{"compound": "ordered In0.75Al0.25As", "space_group": "I-42m, No. 121", "method": "the study of doping limits (r2SCAN, against HSE06's band edges)", "p-type doping limit relative to the valence band maximum [eV]": -0.36, "n-type doping limit below the conduction band minimum [eV]": -0.91}
{"compound": "AgGePH3I3", "space_group": "Cc, No. 9", "method": "hybrid DFT (HSE06)", "calculated smallest direct gap [eV]": 2.32, "volumetric mass density [g/cm^3]": 3.77, "signed distance to the hull of all other phases (positive above) [meV per atom]": -10}
{"compound": "GaZn10CuS12", "space_group": "P31m, No. 157", "method": "r2SCANh", "atomic volume [Å3/atom]": 19.5}
{"compound": "SnYNa", "space_group": "P-62m, No. 189", "method": "DFT (r2SCAN)", "G [GPa]": 31, "Young's modulus [GPa]": 76}
{"compound": "Mo7Ta16CrO48", "space_group": "P1, No. 1", "method": "r2SCAN+U", "formation enthalpy [eV per atom]": -2.75}
{"compound": "Ga5V2", "space_group": "P4/mbm, No. 127", "system": "(201) face", "method": "r2SCAN+rVV10", "surface energy γ [J/m²]": 1.78}
{"compound": "TaTiN3", "space_group": "R-3, No. 148", "method": "DFT (r2SCAN)", "formation enthalpy [eV per atom]": -1.33}
{"compound": "TmHfN2", "space_group": "I41/amd", "method": "DFT (r2SCAN)", "formation enthalpy [eV per atom]": -2.03}
{"compound": "VAl23Te13S23", "space_group": "P1, No. 1", "system": "(001) face", "method": "DFT (r2SCAN)", "remark": "perhaps lowered by a distortion", "surface energy γ [J/m²]": 0.58}
{"compound": "CsZr3CoP2Se2", "space_group": "P3m1", "method": "DFT (r2SCAN)", "remark": "the magnetic order is undecided", "maximum local moment m_max [Bohr magnetons]": 0.16, "volume magnetization μ0M [T]": 0.00, "absolute value of the spin polarization at EF [%]": 0.00, "E(lowest non-FM order) − E(FM) [meV per magnetic atom]": 0.0}
{"compound": "Nb5HfSc6O24", "space_group": "P-1, No. 2", "method": "DFT (r2SCAN)", "volumetric mass density [g/cm^3]": 5.08, "signed distance to the hull of all other phases (positive above) [meV per atom]": 45, "crystal binding energy relative to isolated atoms [eV per atom]": 6.98}
{"compound": "W6GdLa3O24", "space_group": "C2, No. 5", "method": "DFT (r2SCAN)", "remark": "the magnetic order is undecided", "magnetic moment per atom [μB/atom]": 0.21}
{"compound": "MoNa2O4", "space_group": "R-3, No. 148", "method": "hybrid DFT (HSE06)", "calculated energy gap [eV]": 6.18, "lab value": "MoNa2O4 (Fd-3m): optical gap = 4.57 eV (absorption edge from [F(R)hv]^2 plot, UV-Vis diffuse reflectance)"}
{"compound": "Sn2Zn2MgRb2S8", "space_group": "C2, No. 5", "method": "DFT (r2SCAN)", "G [GPa]": 21, "Young's modulus [GPa]": 54}
{"compound": "Cu3Hf4Sb", "space_group": "I4/mmm, No. 139", "method": "DFT (r2SCAN)", "atomic volume [Å3/atom]": 19.6}
{"compound": "M'-TaGdO4", "method": "r2SCAN+rVV10", "volumetric mass density [g/cm^3]": 8.91, "signed distance to the hull of all other phases (positive above) [meV per atom]": -69, "crystal binding energy relative to isolated atoms [eV per atom]": 7.57}
{"compound": "Fe2Sr2GeO7", "space_group": "P21, No. 4", "method": "r2SCAN+U", "formation enthalpy [eV per atom]": -2.36}
{"compound": "Ca4Sb6O13", "space_group": "Amm2, No. 38", "method": "DFT (r2SCAN)", "average electron effective mass [m0]": 0.68}
{"compound": "TcMo3V4", "space_group": "I4/mmm, No. 139", "system": "(116) face", "method": "DFT (r2SCAN)", "work function [eV]": 4.33}
{"compound": "Zn2Li7P", "space_group": "R3m, No. 160", "method": "DFT (PBEsol)", "G [GPa]": 21, "Young's modulus [GPa]": 53}
{"compound": "Zr2ZnGa5", "space_group": "I-4m2", "method": "DFT (r2SCAN)", "magnetic moment per atom [μB/atom]": 0.00}
{"compound": "Al4ThC4", "space_group": "P-3m1, No. 164", "method": "DFT (r2SCAN)", "G [GPa]": 112, "Young's modulus [GPa]": 271}
{"compound": "Ni3Ge2", "space_group": "P63/mcm, No. 193", "method": "DFT (r2SCAN)", "bulk modulus B [GPa]": 173}
{"compound": "TiNi12Si3", "space_group": "Im-3m", "method": "DFT (r2SCAN)", "average energy of a set of vacancies [eV]": 1.58}
{"compound": "Re2W3Ta2Sc2", "space_group": "P-3m1, No. 164", "method": "r2SCAN+rVV10", "remark": "the magnetic order is undecided", "maximum local moment m_max [Bohr magnetons]": 0.87, "volume magnetization μ0M [T]": 0.00, "absolute value of the spin polarization at EF [%]": 0.00, "E(lowest non-FM order) − E(FM) [meV per magnetic atom]": -3}
{"compound": "Ir3Ti2", "space_group": "I4/mmm, No. 139", "method": "DFT (r2SCAN)", "magnetic moment per atom [μB/atom]": 0.00}
{"compound": "MgAl2O4 spinel", "space_group": "Fd-3m", "method": "DFT (r2SCAN)", "G [GPa]": 107, "Young's modulus [GPa]": 272, "lab value": "shear modulus = 112 GPa (ceramic, 298 K, dense, grain size 10 um), Young's modulus = 238 GPa (spinel, ceramic, 298 K)"}
{"compound": "ScN", "space_group": "P63/mmc, No. 194", "method": "DFT (r2SCAN)", "magnetic moment per atom [μB/atom]": 0.00}
{"compound": "LaSr12Ba4AsS16", "space_group": "I4/m, No. 87", "method": "r2SCAN+rVV10", "volumetric mass density [g/cm^3]": 3.96, "signed distance to the hull of all other phases (positive above) [meV per atom]": 28, "crystal binding energy relative to isolated atoms [eV per atom]": 5.02}
{"compound": "Ti4ScY3O14", "space_group": "C2/c, No. 15", "method": "DFT (r2SCAN)", "calculated energy gap [eV]": 3.25}
{"compound": "TaZn2Cu3O6", "space_group": "C2/m, No. 12", "method": "HSEsol", "magnetic moment per atom [μB/atom]": 0.00}
{"compound": "VSbO5", "space_group": "C2/c, No. 15", "system": "(110) face", "method": "HSE06, with the vacuum from r2SCAN+rVV10", "ionization potential from the HSE06 hybrid functional [eV]": 10.78, "EA (HSE06) [eV]": 7.29}